Calculated properties

Within HSE06, La<sub>2</sub>BaO<sub>4</sub> (space group Fd-3m) is found to have a theoretical least direct gap of 4.86 eV, a theoretical band gap with spin-orbit coupling of 4.82 eV, a density of 5.56 g/cm³ and an energy above competing phases of -2 meV/atom.

Within r2SCAN+U, zircon-type gadolinium orthovanadate is found to have a theoretical least direct gap of 3.41 eV and a theoretical band gap with spin-orbit coupling of 3.41 eV.

Mn<sub>2</sub>PbO<sub>6</sub> (space group P-31m) was studied in HSE06, where its theoretical least direct gap equals 2.38 eV, its density equals 7.24 g/cm³ and its energy above competing phases equals 10 meV/atom.

Within HSE06, zinc rhodate spinel is found to have a theoretical least direct gap of 2.92 eV and a theoretical band gap with spin-orbit coupling of 2.94 eV. Measurements on ZnRh2O4 (Fd-3m) find a band gap of 2.2 eV (spinel, approximate value).

MoBiO<sub>4</sub> (space group P2<sub>1</sub>/c) was studied in HSE06, where its theoretical least direct gap equals 1.47 eV.

Li2SrBr4 (space group C2/m) was studied in HSE06, where its theoretical least direct gap equals 5.79 eV and its theoretical band gap with spin-orbit coupling equals 5.68 eV.

SnCd<sub>2</sub>SiN<sub>4</sub> (space group Pmn2<sub>1</sub>) was studied in HSE06, where its theoretical least direct gap equals 1.39 eV, its theoretical band gap with spin-orbit coupling equals 1.39 eV, its density equals 6.57 g/cm³ and its energy above competing phases equals 217 meV/atom.

Zr<sub>2</sub>BaO<sub>5</sub> (space group C2/m) was studied in HSE06, where its theoretical least direct gap equals 5.00 eV and its theoretical band gap with spin-orbit coupling equals 4.66 eV.

Within HSE06, ZnCu<sub>2</sub>GeTe<sub>2</sub>Se<sub>2</sub> (space group C2) is found to have a theoretical least direct gap of 0.73 eV and a theoretical band gap with spin-orbit coupling of 0.57 eV.

Within HSEsol, Al<sub>2</sub>SbP (space group I-42d) is found to have a theoretical least direct gap of 1.71 eV, a theoretical band gap with spin-orbit coupling of 1.61 eV, a density of 3.56 g/cm³ and an energy above competing phases of 34 meV/atom.

Within HSEsol, SnGa<sub>2</sub>MgAs<sub>4</sub> (space group I-42m) is found to have a theoretical least direct gap of 1.14 eV, a theoretical band gap with spin-orbit coupling of 1.02 eV, a density of 4.92 g/cm³ and an energy above competing phases of 24 meV/atom.

Sr2YAg5Se6 (space group C2/m) was studied in HSE06, where its theoretical least direct gap equals 1.96 eV.